Within DFT-PBEsol, Co5AlIn2 (No. 139) is found to have a magnetic moment per atom of 0.62 μ_B/atom.

Within PET-OMAD-S (machine-learned potential), tetragonal WO3 (No. 130) (uniaxial strain ∥ [110]: +3%) is found to have a lowest zone-centre optic mode frequency (negative when imaginary) of -237.8 cm-1.

Within hybrid DFT (HSE06), La2Rh (No. 225) is found to have a lowest zone-centre optic mode frequency (negative when imaginary) of 73.03 cm-1.

Within DFT (r2SCAN), Au2AgCoIn2 (P-4m2) (remark: not the ground state) is found to have a ρ of 10.41 g/cc, an avg. NN distance rNN of 2.744 Å, a unit-cell edge length a of 4.175 Å, a unit-cell parameter c of 7.230 Å and a mean distance between the cobalt site and the 8 closest atoms of 2.830 Å.